r2SCAN meta-GGA gives an O atom (bonded to 1 In and 2 Ga; 2.47 Å from the defect) at an O vacancy holding two H (charge 0; as two H on metals; the missing O was bonded to 2 Ga and 1 Zn; nearest metals Ga at 1.7 Å, Ga at 1.9 Å, Zn at 2.0 Å, Zn at 3.8 Å and In at 3.9 Å) in glassy InGaZnO4 (remark: such values missed their lab check; a learned potential made the glass) a quadrupole coupling C_Q of ¹⁷O of 6.87 MHz and a field-gradient asymmetry η of 0.14.